Simulation summary

When diffusion of the Co self-interstitial along the coincidence interface of Si-terminated CoSi2(111) with Ru(0001) (commensurate 7:13 supercell, rotated 5.2°, with Ru strained 2%/2%) is calculated with PBEsol (remark: the same calculation in r2SCAN missed its lab check; an idealized interface), the segregation energy relative to the same defect in bulk CoSi2 (negative = favourable) is -0.40 eV.